## MnHg3 (space group P4/mmm)
DFT (PBEsol) results
electronic density of states near the Fermi level (within about 0.4 eV): 0.485 states/eV per atom
maximum site-projected spin moment: 3.844 μB